{"compound": "monoclinic InAl4P2As3", "space_group": "No. 8", "system": "neutral Al-site vacancy (site 2 of 4), vs. pure elements, 30 atoms/cell", "method": "r²SCAN", "formation energy [eV]": 5.0}